{"formula": "hydroxylated monoclinic ZrO2(-111), with 4.5 bridging OH per nm²", "case": "surface Zr atom (bonded to 6 O, and to N of the adsorbate; 1.3 Å below the adsorbate-free surface's top heavy atom) beside intact adsorbed benzotriazole, coverage 0.75 per nm²", "xc": "r2SCAN on r2SCAN+rVV10 geometries", "remark": "at best metastable, as a reacted form is lower; a bond of the surface opens", "ground-state Bader charge of Zr [e]": 2.67, "Bader charge on core-ionised Zr, counting the hole's positive charge [e]": 2.71}